Computed values

SCAN+rVV10 run on W2Ru4IrPt (Amm2) finished: theoretical band gap = 0.00 eV
HSE06 hybrid DFT run on Y₄GaTeSe₂ (P2/m, No. 10) finished: N(E) within ~0.4 eV of EF = 0.313 states/eV per atom
DFT-LDA run on ZnGa4Al5 (P-1) finished: N(E) within ~0.4 eV of EF = 0.362 states/eV per atom
PBEsol+DMFT run on VTaMo₂O₁₀ (P4mm, No. 99) finished: maximum long-time d-shell magnetic moment in the paramagnetic phase = 0.737 Bohr magnetons, maximum equal-time d-shell moment = 1.611 Bohr magnetons
r2SCAN meta-GGA run on AuAg₈In₃ (P3m1, No. 156) finished: lattice constant a = 3.046 Å, c = 28.14 Å
GFN1-xTB (tight binding) run on WSi₅C₆ (Pmm2, No. 25), neutral missing C atom (VC) (site 2 of 4), 48-atom supercell finished: N(E) within ~0.4 eV of EF = 0.176 states/eV per atom
rVV10 run on MgB4 (Pnma), Ag substituting for Mg, 1 in 8 (remark: doubtful: it includes the strain energy of another functional's geometry) finished: substitution energy E_sub = 2.27 eV
r2SCAN meta-GGA run on Co₈Ni (I4/mmm, No. 139), neutral antisite Ni on the Co sublattice (NiCo) (next to 11 Co and 1 Ni), 27-atom supercell finished: average outward breathing displacement of the defect's nearest neighbours = 0.000 Å, maximum host-atom displacement = 0.005 Å
rev-vdW-DF2 run on Cd₂HgTe₃ (Cmc2₁, No. 36), (100) slab, 13.8-Å-thick slab finished: theoretical lowest direct bandgap = 0.893 eV
r²SCAN+SOC run on Ta₂W₂MoSi₁₀ (Fmm2, No. 42), neutral missing W atom (VW) (site 1 of 2), 45-site supercell, all Δμ = 0 relative to the elemental phases (remark: doubtful: it includes the strain energy of another functional's geometry) finished: defect formation enthalpy ΔHf = 4.13 eV
r2SCAN meta-GGA run on Bi3SbGe2O10 (P1) finished: energy of mixing ΔE_mix (reference states: Bi₂GeO₅ and Sb₂GeO₅, both in space group Cmc21) = 3.314 meV per atom
DFT (PBEsol) run on Hf₃PtSe₈ (C2/m, No. 12), neutral missing Se atom (VSe) (site 3 of 4), 36-site supercell, all Δμ = 0 relative to the elemental phases (remark: doubtful: it includes the strain energy of another functional's geometry) finished: defect formation enthalpy ΔHf = 2.78 eV